Computed values

hexagonal Mn₃Ge, iridium substituting for germanium (Ir_Ge), 1 out of 6; OFR2; electronic density of states near the Fermi level (within about 0.4 eV) 1.058 states/eV per atom; spin polarisation in the vicinity of the Fermi level -7.62 %; cell spin magnetic moment 56.55 Bohr magnetons; highest spin moment of any atom 3.267 Bohr magnetons
Ti3VO8 (space group Immm); DFT (PBEsol); electronic density of states near the Fermi level (within about 0.4 eV) 0.307 states/eV per atom; spin polarisation in the vicinity of the Fermi level 79.06 %; highest spin moment of any atom 0.715 Bohr magnetons
Sc₃Ge₄ (space group Cmcm, no. 63); HISS; electronic density of states near the Fermi level (within about 0.4 eV) 0.253 states/eV per atom
Zr₃Te (space group P4/mmm, no. 123), selenium substituting for tellurium (Se_Te), 1 out of 8; v2-sregTM; electronic density of states near the Fermi level (within about 0.4 eV) 0.908 states/eV per atom
Heusler Co₂MnGa; DFT (r2SCAN); electronic density of states near the Fermi level (within about 0.4 eV) 0.783 states/eV per atom; spin polarisation in the vicinity of the Fermi level 10.44 %; highest spin moment of any atom 2.907 Bohr magnetons; vs experiment: ordered moment = 3 μB (L21, for Mn)
Ta2PdS6 (space group C2/m), W substituting for Ta, 1 in 6; MS1; electronic density of states near the Fermi level (within about 0.4 eV) 0.148 states/eV per atom
Mg₄Bi₃ (space group I-43d, no. 220), neutral carbon interstitial (Cᵢ), supercell size: 28 atoms; HSE12s+SOC; electronic density of states near the Fermi level (within about 0.4 eV) 0.223 states/eV per atom
B2 TiCo, platinum substituting for titanium (Pt_Ti), 1 out of 16; DFT (PBEsol); electronic density of states near the Fermi level (within about 0.4 eV) 1.011 states/eV per atom; spin polarisation in the vicinity of the Fermi level 9.09 %; cell spin magnetic moment 5.361 Bohr magnetons; highest spin moment of any atom 0.602 Bohr magnetons
Sc4Pd2AgGa (space group R-3m), neutral Ag vacancy, 32-atom cell; DFT-LDA; electronic density of states near the Fermi level (within about 0.4 eV) 0.826 states/eV per atom
Ag₃Br₂Cl₂ (space group P-1, no. 2), iodine substituting for bromine (I_Br), 1 out of 10; DFT (r2SCAN); electronic density of states near the Fermi level (within about 0.4 eV) 0.407 states/eV per atom
NbPt2 (space group Immm), Bi substituting for Nb, 1 in 9; DFT (r2SCAN); electronic density of states near the Fermi level (within about 0.4 eV) 0.564 states/eV per atom
Pd₁₂Zn₃Bi (space group P4/mmm, no. 123), neutral antisite bismuth on the palladium sublattice (Bi_Pd) (site 3 of 5), supercell size: 32 atoms; MGGAC; electronic density of states near the Fermi level (within about 0.4 eV) 0.587 states/eV per atom
Sr₂CuNi₃Sb₄ (space group C222, no. 21), platinum substituting for nickel (Pt_Ni) (5-fold site), 1 out of 9; hybrid DFT (HSE06); electronic density of states near the Fermi level (within about 0.4 eV) 0.377 states/eV per atom
Ag₁₀In₃SnSb₂ (space group Pm, no. 6), neutral indium monovacancy (V_In) (next to 12 Ag), supercell size: 32 atoms; DFT (PBEsol) (remark: doubtful: a label or description may not fit the structure that was computed); electronic density of states near the Fermi level (within about 0.4 eV) 0.328 states/eV per atom
PtPd₃Te₈ (space group C2/m, no. 12), neutral palladium self-interstitial (Pdᵢ), supercell size: 36 atoms; HISS; electronic density of states near the Fermi level (within about 0.4 eV) 0.352 states/eV per atom
Y₅Ru₄Ga (space group P4/mmm, no. 123), neutral yttrium monovacancy (V_Y) (13-fold site), supercell size: 40 atoms; hybrid DFT (HSE06); electronic density of states near the Fermi level (within about 0.4 eV) 0.488 states/eV per atom